Computed values

Calculations on an In atom (bonded to 6 O at 2.15 to 2.24 Å) in am-InGaZnO4 (defect-free, quenched sample 1) with r2SCAN with semicore states (remark: such values missed their lab check, which had only other elements; a learned potential made the glass) yield a ¹¹⁵In C_Q of -142 MHz.